Crystal  Space group  Method  Remark  Formation energy [eV/atom]
TiIrO3  R3  DFT-LDA  doubtful: it includes the strain energy of another functional's geometry  -1.96